Simulation summary

Mg3Y3Ir2Au, (10-10)-oriented film, film thickness ~13 Å, plane indexed on the ordered lattice, Sc replacing the outermost Y atoms
functional: DFT (PBEsol)
density of states within about 0.2 eV of the Fermi energy: 0.652 states/eV per atom

Hf3PtCu2Zn3 in P-62m, (10-10) surface plane, 5.9 Å thick film
functional: GAM
density of states within about 0.2 eV of the Fermi energy: 1.279 states/eV per atom

Y3Ge2 in P4/mbm, (100) surface, 3.8 Å film
functional: r2SCAN+D3(BJ)
density of states within about 0.2 eV of the Fermi energy: 1.427 states/eV per atom

Sr3Cu2Ge3 in Cmcm, (110) surface plane, 7.9 Å thick film
functional: HSE06 hybrid DFT
density of states within about 0.2 eV of the Fermi energy: 0.592 states/eV per atom

Zr2CoGa in P2_1/m, (110) surface plane, 9.1 Å thick film
functional: r2SCAN+rVV10
density of states within about 0.2 eV of the Fermi energy: 0.924 states/eV per atom

Ag4Cu3 in I4mm, (100) surface, 7.1 Å film
functional: DFT-LDA
remark: doubtful
density of states within about 0.2 eV of the Fermi energy: 0.319 states/eV per atom

NiCuZnAl in F-43m, (110) surface plane, 8.2 Å thick film
functional: DFT-LDA
density of states within about 0.2 eV of the Fermi energy: 0.389 states/eV per atom

TiAl5 in C2/m, (100) surface, 11.7 Å film
functional: HSE06 hybrid DFT
density of states within about 0.2 eV of the Fermi energy: 0.471 states/eV per atom

VSn2S4Se2 in C2/m, sheet, 2 layers
functional: DFT-LDA
density of states within about 0.2 eV of the Fermi energy: 0.453 states/eV per atom
spin polarisation in the vicinity of the Fermi level: 73.03 %
largest local spin magnetic moment μ_spin: 0.995 Bohr magnetons

TiNbMnRu in P4mm
functional: r2SCAN meta-GGA
density of states within about 0.2 eV of the Fermi energy: 0.287 states/eV per atom

Ti2AgAl3 in Cmmm, (010) surface plane, 18.6 Å thick film
functional: r2SCAN+SOC
density of states within about 0.2 eV of the Fermi energy: 0.586 states/eV per atom

SrPdAs in P6_3/mmc
functional: r2SCAN meta-GGA
density of states within about 0.2 eV of the Fermi energy: 0.640 states/eV per atom

Heusler TiPd2Al in Fm-3m, (110) surface, 6.6 Å film
functional: r2SCAN+SOC
remark: doubtful
density of states within about 0.2 eV of the Fermi energy: 0.550 states/eV per atom

Nb5Mo4Al in P4/mmm, (110) surface, 9.1 Å film
functional: DFT (PBEsol)
density of states within about 0.2 eV of the Fermi energy: 0.873 states/eV per atom

Sr2PtAl in R3m, (11-20) surface plane, 8.7 Å thick film
functional: r2SCAN meta-GGA
remark: doubtful
density of states within about 0.2 eV of the Fermi energy: 0.728 states/eV per atom

Fe4Co in Fmmm, (010) surface plane, 4.0 Å thick film
functional: r2SCAN meta-GGA
density of states within about 0.2 eV of the Fermi energy: 0.836 states/eV per atom
largest local spin magnetic moment μ_spin: 3.018 Bohr magnetons

Nb2MnPd in P4/mmm
functional: r2SCAN meta-GGA
density of states within about 0.2 eV of the Fermi energy: 0.603 states/eV per atom
average band velocity magnitude at EF: 3.710 10⁵ m/s

La4Ag3Sn in I4/mmm, (100) surface plane, 10.8 Å thick film
functional: HSE06 hybrid DFT
density of states within about 0.2 eV of the Fermi energy: 0.762 states/eV per atom

NbRhNi in Amm2, (010) surface, 5.4 Å film
functional: HSEsol
density of states within about 0.2 eV of the Fermi energy: 0.663 states/eV per atom

Y2Cr2C3 in C2/m, (010) surface plane, 6.7 Å thick film
functional: DFT (PBEsol)
density of states within about 0.2 eV of the Fermi energy: 0.670 states/eV per atom

Ti4MoN4 in I4/m, (001) surface plane, 8.4 Å thick film
functional: DFT (PBEsol)
density of states within about 0.2 eV of the Fermi energy: 0.469 states/eV per atom

CrAl12, (001)-oriented film, thickness ~8 Å, Ga replacing the outermost Al atoms
functional: DFT (PBEsol)
remark: doubtful
density of states within about 0.2 eV of the Fermi energy: 0.378 states/eV per atom
largest local spin magnetic moment μ_spin: 0.967 Bohr magnetons

SrAu2AgZn2 in P-3m1, (10-10) surface plane, 15.4 Å thick film
functional: MS-B86bl
density of states within about 0.2 eV of the Fermi energy: 0.365 states/eV per atom

BaRh2In in R-3m, (11-20) surface plane, 9.2 Å thick film
functional: DFT (PBEsol)
density of states within about 0.2 eV of the Fermi energy: 0.679 states/eV per atom